At the AM05 level, ordered BaS0.25Se0.75 [R-3m] shows a theoretical widest DOS gap near the Fermi level EF of 2.020 eV and a theoretical occupied-unoccupied gap of 2.020 eV.
According to r2SCAN meta-GGA, Ti5Mn4Fe(1 0 1) surface [P4/mmm] (8.6 Å film) (remark: doubtful) has a work function φ of 3.61 eV.
According to DFT (PBEsol), a neutral Ga-on-Se antisite (site 1 of 2) in Ga3AlSe2S2 [P3m1] (32-atom cell, from the pure elements) (remark: doubtful: it includes the strain energy of another functional's geometry) has a defect formation enthalpy ΔHf of 2.90 eV.
At the r2SCAN meta-GGA level, ScZn2Ga [P4/mmm] shows an E_f of -0.41 eV atom⁻¹.
At the r2SCAN meta-GGA level, Ni3Cu7 [C2/m] shows a theoretical energy band gap of 0.00 eV.
At the rev-vdW-DF2 level, V2CSn MAX phase(11-20) surface (4.6 Å film) shows an electronic density of states near the Fermi level (within about 0.2 eV) of 0.953 states/eV per atom.
According to r2SCAN meta-GGA, K2Mg2Si2O7 [P-31m] has an E_f of -2.82 eV atom⁻¹.
At the r2SCAN meta-GGA level, a neutral Al vacancy (4-fold site) in Ga5Al2N5P2 [P1] (28-atom cell) (remark: doubtful: the result may have an error that comes from the set-up or the analysis) shows an average outward displacement of the defect's nearest neighbors of 0.231 Å.
At the DFT (PBEsol) level, TiCo6Al5(0 1 0) surface [Cmmm] (6.0 Å film) shows an electronic density of states near the Fermi level (within about 0.2 eV) of 0.885 states/eV per atom.
At the DFT-LDA level, the Te_P defect (site 1 of 2) in In3PAs2 [Pm] (1 in 4) (remark: doubtful: it includes the strain energy of another functional's geometry) shows a substitution energy of 0.34 eV.
At the PBEsol+DMFT level, FePt(1 0 0) surface [C2/m] (13.0 Å film) shows a theoretical energy band gap of 0.00 eV. Measurements on bulk FePt (P4/mmm) find a band gap of 0 eV (metallic, no gap).
At the r2SCAN meta-GGA level, ordered PbS0.25Se0.75 [C2/m] shows an E_f of -0.68 eV atom⁻¹.
According to r2SCAN meta-GGA, In12C2P3N [P1] has a mass density of 6.766 g/cm^3, an average nearest-neighbor distance ⟨dNN⟩ of 2.458 Å, a lattice parameter along the a axis of 6.352 Å, a b of 7.441 Å, a lattice parameter c of 8.240 Å and an avg. distance from N to its 6 NNs of 2.432 Å.
At the DFT-LDA level, PuOs2Si2 [I4/mmm] shows an electronic density of states near the Fermi level (within about 0.2 eV) of 2.143 states/eV per atom, a degree of spin polarisation around EF of 74.03 % and a largest local spin magnetic moment μ_spin of 4.703 μ_B.
At the r2SCAN meta-GGA level, In4Sn5 [I4/mmm] (remark: doubtful) shows an electronic density of states near the Fermi level (within about 0.4 eV) of 0.444 states/eV per atom.
According to PBEsol+DMFT, Nb2C [P-3m1] has a maximum long-time d-shell magnetic moment in the paramagnetic phase of 0.091 μ_B, a maximum short-time (τ = 0) d-shell moment of 1.679 μ_B and an effective mass enhancement of 1.075.